Calculated properties

| Compound | System | Functional | min. Mn-N distance (centre to ligand) [Å] | Longest centre–ligand distance r_max(Mn–N) [Å] | Smallest angle between two Mn–N bonds at the same Mn atom [deg] | Widest N–Mn–N angle [deg] |
|---|---|---|---|---|---|---|
| gaseous Mn(iPr-amd)2⁺ | quintet, cation of: bis(N,N'-diisopropylacetamidinato)manganese | ωB97X-D3(BJ) | 1.943 | 1.966 | 68 | 166 |